r2SCAN+D3(BJ)+SOC predicts that the (100) surface of Cs2SCl4Br2 (I4/mmm) (11.1 Å film) has a computed band gap of 2.15 eV. MACE-MPA-0 (machine-learned potential) predicts that a neutral Ir-on-Ru antisite (IrRu) in NbMnRuIr (F-43m) (32-atom cell, from the pure elements) has a formation energy of -0.19 eV. HSE gives a neutral Pt vacancy defect (VPt) (site 3 of 3) in Sr2Pt4Al3Si (C222) (30-atom cell, from the pure elements) (remark: doubtful: it includes the strain energy of another functional's geometry) a formation energy of 3.31 eV. r2SCAN+SOC gives a neutral Ir vacancy defect (VIr) in La3IrAu (Cmcm) (30-atom cell) an electronic DOS in a window of about ±0.4 eV centered on the Fermi energy of 1.017 states/eV per atom. HSE gives a (010) slab of HfCrSi (Pnma) (6.8 Å film) (remark: doubtful: it includes the strain energy of another functional's geometry) a surface formation energy of 2.64 J m⁻². r²SCAN gives CaScPt2Ga2 (P-3m1) an electronic DOS in a window of about ±0.2 eV centered on the Fermi energy of 0.524 states/eV per atom. PBEsol+DMFT predicts that a (11-20) slab of MnNiF6 (R-3) (9.9 Å film) has a maximum long-time d-shell magnetic moment in the paramagnetic phase of 2.958 μB and a maximum instantaneous local moment of a d shell of 3.079 μB. TASK gives Ta3Sn (P4/mmm) an electronic DOS in a window of about ±0.4 eV centered on the Fermi energy of 0.606 states/eV per atom. r²SCAN predicts that MgAg2SiTe4 (I-42m) has a computed lowest direct band-gap energy E_dir of 0.963 eV. r2SCAN+rVV10 predicts that Te substituting for S (site 2 of 3) in Pb6S5Se (P-3m1) (1 in 15) has a substitution energy of 0.78 eV. r²SCAN predicts that ordered In3Se1.5S2.5 (Cm) has a polycrystalline shear wave velocity of 1.353 km/s and a Debye temperature from elastic constants of 155.6 K. r²SCAN predicts that a neutral Zn-on-Ti antisite (ZnTi) in zinc hexafluorotitanate (Fm-3m) (32-atom cell) has a computed ε(lowest unoccupied) − ε(highest occupied) of 0.000 eV.